DFT results

According to DFT-r2SCAN, the La-Ti-Pt compound LaTi2Pt2 [I4/mmm] has a La 5d PDOS per atom integrated over occupied states of 2.3, a lanthanum 5d band centre (filled states only, Fermi level at zero) of -2.13 eV, a La 4f PDOS per atom integrated over occupied states of 0.1, a lanthanum 4f band centre (filled states only, Fermi level at zero) of -1.97 eV, a Ti 3d PDOS per atom integrated over occupied states of 2.8 and a titanium 3d band centre (filled states only, Fermi level at zero) of -2.20 eV.
According to DFT-r2SCAN, the lanthanum iron copper nitride La2FeCuN [P4/mmm] has a La 5d PDOS per atom integrated over occupied states of 2.2, a lanthanum 5d band centre (filled states only, Fermi level at zero) of -2.07 eV, a La 4f PDOS per atom integrated over occupied states of 0.2, a lanthanum 4f band centre (filled states only, Fermi level at zero) of -1.94 eV, a Fe 3d PDOS per atom integrated over occupied states of 6.5 and an iron 3d band centre (filled states only, Fermi level at zero) of -2.67 eV.
According to r2SCAN+rVV10, the cadmium zirconium chloride CdZrCl6 [P-31m] has a Cd 4d PDOS per atom integrated over occupied states of 10, a band center ε_4d − E_VBM of occupied Cd states of -6.75 eV, a Zr 4d PDOS per atom integrated over occupied states of 2.4, a Cl 3p PDOS per atom integrated over occupied states of 5.4 and a band center ε_3p − E_VBM of occupied Cl states of -1.47 eV.
At the DFT-r2SCAN level, the sodium americium tungsten oxide NaAmW2O8 [I-4] shows an Am 6d PDOS per atom integrated over occupied states of 1.1, a band center ε_6d − E_VBM of occupied Am states of -4.91 eV, an Am 5f PDOS per atom integrated over occupied states of 6.2, a band center ε_5f − E_VBM of occupied Am states of -0.45 eV, a W 5d PDOS per atom integrated over occupied states of 3.1 and a band center ε_5d − E_VBM of occupied W states of -5.50 eV.
According to DFT-r2SCAN, the In-Sn-Bi compound In7Sn3Bi2 [P2/m] has an In 5s PDOS per atom integrated over occupied states of 1.3, an indium 5s band centre (filled states only, Fermi level at zero) of -4.75 eV, an In 5p PDOS per atom integrated over occupied states of 1.7, an indium 5p band centre (filled states only, Fermi level at zero) of -3.49 eV, a Sn 5s PDOS per atom integrated over occupied states of 1.6 and a tin 5s band centre (filled states only, Fermi level at zero) of -6.60 eV.
At the DFT-r2SCAN level, SrPdIn6 [P4/mmm] shows a Pd 4d PDOS per atom integrated over occupied states of 9.3, a palladium 4d band centre (filled states only, Fermi level at zero) of -3.38 eV, an In 5s PDOS per atom integrated over occupied states of 1.1, an indium 5s band centre (filled states only, Fermi level at zero) of -5.93 eV, an In 5p PDOS per atom integrated over occupied states of 2.2 and an indium 5p band centre (filled states only, Fermi level at zero) of -3.13 eV.
At the DFT-r2SCAN level, SrNi2Cu [R3m] shows a Ni 3d PDOS per atom integrated over occupied states of 9.0, a nickel 3d band centre (filled states only, Fermi level at zero) of -1.69 eV, a Cu 3d PDOS per atom integrated over occupied states of 9.8 and a copper 3d band centre (filled states only, Fermi level at zero) of -3.13 eV.
At the r2SCAN+U level, the bismuth cobalt titanium oxide Bi2CoTiO6 [Pm] shows a Ti 3d PDOS per atom integrated over occupied states of 1.9, a band center ε_3d − E_VBM of occupied Ti states of -3.97 eV, an O 2p PDOS per atom integrated over occupied states of 5.0 and a band center ε_2p − E_VBM of occupied O states of -3.37 eV.
At the DFT-r2SCAN level, the Ni-Cu-In compound Ni6Cu5In [P2/m] shows an In 5p PDOS per atom integrated over occupied states of 2.7 and an indium 5p band centre (filled states only, Fermi level at zero) of -4.08 eV.
At the DFT-r2SCAN level, Yb2BeSi2O7 [P-421m] shows an O 2p PDOS per atom integrated over occupied states of 4.8 and a band center ε_2p − E_VBM of occupied O states of -7.74 eV.
According to DFT-r2SCAN, the La-Ru-In compound La4RuIn12 [Im-3m] has an In 5s PDOS per atom integrated over occupied states of 1.1, an indium 5s band centre (filled states only, Fermi level at zero) of -5.25 eV, an In 5p PDOS per atom integrated over occupied states of 1.8 and an indium 5p band centre (filled states only, Fermi level at zero) of -2.49 eV.
At the DFT-r2SCAN level, Sr2Ni2As2N [C2/m] shows a Ni 3d PDOS per atom integrated over occupied states of 8.7, a nickel 3d band centre (filled states only, Fermi level at zero) of -2.49 eV, an As 4s PDOS per atom integrated over occupied states of 1.7, an arsenic 4s band centre (filled states only, Fermi level at zero) of -11.33 eV, an As 4p PDOS per atom integrated over occupied states of 4.2 and an arsenic 4p band centre (filled states only, Fermi level at zero) of -3.30 eV.
At the r2SCAN+rVV10 level, C28H20Cl2F10P2Pt [P-1] shows a H 1s PDOS per atom integrated over occupied states of 0.7, a band center ε_1s − E_VBM of occupied H states of -5.78 eV, a Cl 3p PDOS per atom integrated over occupied states of 5.5, a band center ε_3p − E_VBM of occupied Cl states of -2.00 eV, a F 2p PDOS per atom integrated over occupied states of 5.1 and a band center ε_2p − E_VBM of occupied F states of -6.69 eV.
According to DFT-r2SCAN, Rb2B4O5(OH)4·H2O [P-1] has an O 2p PDOS per atom integrated over occupied states of 5.0 and a band center ε_2p − E_VBM of occupied O states of -2.87 eV.
At the DFT-r2SCAN level, the titanium indium antimonide Ti2InSb3 [P-4m2] shows a Ti 3d PDOS per atom integrated over occupied states of 3.0, a titanium 3d band centre (filled states only, Fermi level at zero) of -1.48 eV, an In 5s PDOS per atom integrated over occupied states of 1.2, an indium 5s band centre (filled states only, Fermi level at zero) of -6.18 eV, an In 5p PDOS per atom integrated over occupied states of 2.2 and a Sb 5s PDOS per atom integrated over occupied states of 1.6.
At the DFT-r2SCAN level, CsLiSeO4 [P31c] shows a Cs 5p PDOS per atom integrated over occupied states of 6.0, a band center ε_5p − E_VBM of occupied Cs states of -5.57 eV, a Se 4p PDOS per atom integrated over occupied states of 1.4, a band center ε_4p − E_VBM of occupied Se states of -4.99 eV, an O 2p PDOS per atom integrated over occupied states of 5.0 and a band center ε_2p − E_VBM of occupied O states of -1.83 eV.
At the r2SCAN+rVV10 level, C10H16CdN6NiO2 [C2/c] shows an O 2p PDOS per atom integrated over occupied states of 4.4, a band center ε_2p − E_VBM of occupied O states of -3.66 eV, a N 2p PDOS per atom integrated over occupied states of 3.8, a band center ε_2p − E_VBM of occupied N states of -3.66 eV, a H 1s PDOS per atom integrated over occupied states of 0.7 and a band center ε_1s − E_VBM of occupied H states of -5.21 eV.
According to r2SCAN+rVV10, the rubidium strontium vanadium selenide RbSrVSe4 [P21/m] has a Rb 4p PDOS per atom integrated over occupied states of 6.0, a band center ε_4p − E_VBM of occupied Rb states of -10.36 eV, a V 3d PDOS per atom integrated over occupied states of 3.8, a band center ε_3d − E_VBM of occupied V states of -2.23 eV, a Se 4p PDOS per atom integrated over occupied states of 4.8 and a band center ε_4p − E_VBM of occupied Se states of -1.87 eV.
At the DFT-r2SCAN level, the potassium sodium thorium oxide K2Na2ThO4 [C2/m] shows a K 3p PDOS per atom integrated over occupied states of 6.0, a band center ε_3p − E_VBM of occupied K states of -12.75 eV, a Th 6d PDOS per atom integrated over occupied states of 1.5, a band center ε_6d − E_VBM of occupied Th states of -1.90 eV, a Th 5f PDOS per atom integrated over occupied states of 0.7 and a band center ε_5f − E_VBM of occupied Th states of -0.87 eV.
At the DFT-r2SCAN level, the Sr-Cu-Sn compound SrCu4Sn2 [I4/mcm] shows a Cu 3d PDOS per atom integrated over occupied states of 9.8, a copper 3d band centre (filled states only, Fermi level at zero) of -3.24 eV, a Sn 5s PDOS per atom integrated over occupied states of 1.6, a tin 5s band centre (filled states only, Fermi level at zero) of -7.91 eV, a Sn 5p PDOS per atom integrated over occupied states of 3.6 and a tin 5p band centre (filled states only, Fermi level at zero) of -3.06 eV.
At the DFT-r2SCAN level, PbVO2(PO4) [P21/c] shows a Pb 6s PDOS per atom integrated over occupied states of 1.9, a band center ε_6s − E_VBM of occupied Pb states of -4.68 eV, a Pb 6p PDOS per atom integrated over occupied states of 0.8, a band center ε_6p − E_VBM of occupied Pb states of -3.48 eV, a V 3d PDOS per atom integrated over occupied states of 2.9 and a band center ε_3d − E_VBM of occupied V states of -3.36 eV.
According to r2SCAN+rVV10, the lead iridium fluoride PbIrF7 [P-1] has a Pb 6s PDOS per atom integrated over occupied states of 1.9, a band center ε_6s − E_VBM of occupied Pb states of -5.03 eV, a Pb 6p PDOS per atom integrated over occupied states of 0.6, a band center ε_6p − E_VBM of occupied Pb states of -3.90 eV, an Ir 5d PDOS per atom integrated over occupied states of 6.0 and a band center ε_5d − E_VBM of occupied Ir states of -4.73 eV.
At the r2SCAN+U level, the lithium neptunium chloride LiNpCl5 [C2/c] shows a Np 6d PDOS per atom integrated over occupied states of 2.1, a Np 5f PDOS per atom integrated over occupied states of 3.8, a band center ε_5f − E_VBM of occupied Np states of -0.98 eV, a Cl 3p PDOS per atom integrated over occupied states of 5.4 and a band center ε_3p − E_VBM of occupied Cl states of -1.65 eV.
According to DFT-r2SCAN, the Mg-Au-Sn compound Mg3AuSn [Pmma] has an Au 5d PDOS per atom integrated over occupied states of 9.8, a gold 5d band centre (filled states only, Fermi level at zero) of -5.35 eV, a Sn 5s PDOS per atom integrated over occupied states of 1.8, a tin 5s band centre (filled states only, Fermi level at zero) of -7.26 eV, a Sn 5p PDOS per atom integrated over occupied states of 3.7 and a tin 5p band centre (filled states only, Fermi level at zero) of -2.86 eV.
According to DFT-r2SCAN, Mn2Co2Ni2InGa [P-4m2] has an In 5s PDOS per atom integrated over occupied states of 1.3, an indium 5s band centre (filled states only, Fermi level at zero) of -6.88 eV, an In 5p PDOS per atom integrated over occupied states of 2.8, an indium 5p band centre (filled states only, Fermi level at zero) of -3.57 eV, a Ga 4s PDOS per atom integrated over occupied states of 1.3 and a gallium 4s band centre (filled states only, Fermi level at zero) of -7.48 eV.
At the DFT-r2SCAN level, the Gd-Cd-Ga compound GdCdGa [P-62m] shows a Ga 4s PDOS per atom integrated over occupied states of 1.3, a gallium 4s band centre (filled states only, Fermi level at zero) of -6.46 eV, a Ga 4p PDOS per atom integrated over occupied states of 2.9 and a gallium 4p band centre (filled states only, Fermi level at zero) of -2.15 eV.
At the r2SCAN+U level, SrCr3O(PO4)3 [P21/m] shows a Cr 3d PDOS per atom integrated over occupied states of 4.0, a band center ε_3d − E_VBM of occupied Cr states of -3.10 eV, a P 3p PDOS per atom integrated over occupied states of 1.0, a band center ε_3p − E_VBM of occupied P states of -6.96 eV, an O 2p PDOS per atom integrated over occupied states of 5.0 and a band center ε_2p − E_VBM of occupied O states of -4.63 eV.
According to DFT-r2SCAN, the Nb-Ga compound Nb7Ga3 [C2/m] has a Nb 4d PDOS per atom integrated over occupied states of 4.2, a niobium 4d band centre (filled states only, Fermi level at zero) of -2.10 eV, a Ga 4s PDOS per atom integrated over occupied states of 1.0, a gallium 4s band centre (filled states only, Fermi level at zero) of -7.24 eV, a Ga 4p PDOS per atom integrated over occupied states of 2.3 and a gallium 4p band centre (filled states only, Fermi level at zero) of -2.83 eV.
According to r2SCAN+rVV10, Ruddlesden–Popper Cs2SnI2Cl2 [I4/mmm] has a Cs 5p PDOS per atom integrated over occupied states of 6.0, a band center ε_5p − E_VBM of occupied Cs states of -8.48 eV, a Sn 5s PDOS per atom integrated over occupied states of 1.9, a band center ε_5s − E_VBM of occupied Sn states of -5.67 eV, a Sn 5p PDOS per atom integrated over occupied states of 1.5 and an I 5p PDOS per atom integrated over occupied states of 5.6.
At the r2SCAN+rVV10 level, Ca6PN2I3 [C2/m] shows a P 3p PDOS per atom integrated over occupied states of 5.0, a band center ε_3p − E_VBM of occupied P states of -0.50 eV, a N 2p PDOS per atom integrated over occupied states of 4.9, a band center ε_2p − E_VBM of occupied N states of -0.58 eV, an I 5p PDOS per atom integrated over occupied states of 5.7 and a band center ε_5p − E_VBM of occupied I states of -3.20 eV.
At the r2SCAN+U+rVV10 level, C8H16CoO12 [P-1] shows a Co 3d PDOS per atom integrated over occupied states of 7.2, a band center ε_3d − E_VBM of occupied Co states of -2.87 eV, a H 1s PDOS per atom integrated over occupied states of 0.4, a band center ε_1s − E_VBM of occupied H states of -8.09 eV, a C 2p PDOS per atom integrated over occupied states of 2.3 and a band center ε_2p − E_VBM of occupied C states of -5.68 eV.
According to DFT-r2SCAN, La3RhPt2In3 [P-62m] has a Pt 5d PDOS per atom integrated over occupied states of 8.9, a platinum 5d band centre (filled states only, Fermi level at zero) of -3.29 eV, an In 5s PDOS per atom integrated over occupied states of 1.1, an indium 5s band centre (filled states only, Fermi level at zero) of -5.63 eV, an In 5p PDOS per atom integrated over occupied states of 2.0 and an indium 5p band centre (filled states only, Fermi level at zero) of -2.37 eV.